[BEEF-vdW] CuC₄N₂H₄Cl₂ (C2/m, no. 12), nanosheet, N = 2 layers: E_vac − E_CBM = 5.30 eV
[r²SCAN+D3(BJ)-ATM] Sr₂ZrGeO₆ (Fm3̄m, no. 225), Sn_Ge, sublattice concentration 1/4: energy of substitution = 0.81 eV
[DD-RSH-CAM] ordered Mg₀.₇₅Cd₀.₂₅Se (P4̄3m, no. 215), neutral V_Cd, supercell size: 32 atoms: theoretical largest spacing between adjacent energy levels near the Fermi level = 2.516 eV, theoretical ε(lowest unoccupied) − ε(highest occupied) = 0.000 eV, total magnetic moment per cell = 2 Bohr magnetons, max. atomic spin moment m_s = 0.283 Bohr magnetons
[r²SCAN+SOC] Y4ZnGa3 (Imm2), (010) surface, 10.7 Å film: E_vac − E_F = 3.39 eV
[rVV10] HgO (C2/c, no. 15), neutral V_Hg, mercury-rich, 36 atoms/cell: formation energy = 2.35 eV
[SevenNet-l3i5 (machine-learned potential)] IrNi2Sb6 (P-31m), (10-10) surface, 11.5 Å film: E_surf = 0.81 J/m2
[r2SCAN] CaPt7Sb2P2 (I4/mmm), neutral Sb-on-Pt antisite (6-fold site), 24-atom cell: displacement d_max of the most displaced host atom = 0.308 Å
[r²SCAN+SOC] TaNb₂WS₈ (Pmm2, no. 25), As_S (next to 1 Nb and 2 Ta), sublattice concentration 1/16: DOS near E_F (about ±0.4 eV) = 0.515 states/eV per atom
[HSE06] AuZn2Ga, (110) film, about 7 Å thick, with Ni for the outermost Au: theoretical energy band gap = 0.00 eV
[optB88-vdW] Lu₂Ni₂In (P4/mbm, no. 127), (100) surface, 7.2 Å thick film: E_vac − E_F = 3.38 eV
[r2SCAN] Nb₅VMoMn (Amm2, no. 38): theoretical energy band gap = 0.00 eV
[r²SCAN+D3(BJ)-ATM] LaO (I4̄3m, no. 217): mean atomic volume = 25.9 Å³ per atom
[BEEF-vdW] PtAg₃ (C2/m, no. 12), (010) surface, 8.5 Å thick film (remark: doubtful): DOS near E_F (about ±0.2 eV) = 0.262 states/eV per atom
[MACE-MPA-0+D3(BJ) (machine-learned potential)] ordered InSe₀.₆₂₅S₀.₃₇₅ (Cm, no. 8): formation energy = -0.54 eV atom⁻¹
[r2SCAN] Sr₂TeH₂ (I4/mmm, no. 139), (100) surface, 6.2 Å thick film: E_surf = 1.02 J/m2
[r2SCAN] Mn4SnO8 (C2/m), P substituting for O (site 2 of 3), 1 in 16 (remark: not the ground state): theoretical largest spacing between adjacent energy levels near the Fermi level = 0.409 eV, theoretical ε(lowest unoccupied) − ε(highest occupied) = 0.409 eV
[vdW-DF2] SrCaPd2P2 (Pmm2) (remark: doubtful: the cell and its end members may not have kept one structure): mixing energy relative to CaPdP and SrPdP in the Pmc21 structure = 13.18 meV/atom
[r²SCAN+SOC] Hf₅PtZn₄ (P4/mmm, no. 123), Hg_Zn (next to 8 Hf, 1 Pt and 5 Zn), sublattice concentration 1/16: DOS near E_F (about ±0.4 eV) = 0.532 states/eV per atom
[HSE06] CrIr5 (P-62m), (10-10) surface, 12.2 Å film (remark: doubtful: it includes the strain energy of another functional's geometry): E_surf = 3.64 J/m2
[PBEsol] CrCo₅ (Amm2, no. 38), (010) surface, 6.1 Å thick film (remark: doubtful): net magnetization = 1.15 Bohr magnetons per atom
[PBEsol] cubic NiO, Sb_Ni, sublattice concentration 1/16 (remark: not the ground state; doubtful: two programs disagree under PBEsol): DOS near E_F (about ±0.4 eV) = 0.754 states/eV per atom, total magnetic moment per cell = 23.23 Bohr magnetons, max. atomic spin moment m_s = 1.335 Bohr magnetons
[PBEsol+DMFT] Co₃Pt₄Ni (I4/mmm, no. 139): largest long-lived d-shell local moment in the paramagnetic state = 1.568 Bohr magnetons, largest unscreened (instantaneous) d-shell local moment = 1.901 Bohr magnetons
[r2SCAN] MgYSn₂ (P4/mmm, no. 123): lattice parameter a = 4.771 Å, c = 4.334 Å
[r2SCAN] Fe5Si (P4/mmm), Ge substituting for Si, 1 in 4 (remark: doubtful: it includes the strain energy of another functional's geometry): energy of substitution = 0.81 eV